At the Stillinger-Weber (force field) level, Hg3ZnS4 (space group Amm2) (on the lattice of Hg3ZnSe4) shows a bulk modulus B of 50 GPa.